With DD-r²SCANH, we obtain for Cu1 K1 O1 (I4/mmm) (-1.5% equibiaxial strain in (001)) a calculated energy band gap of 3.95 eV.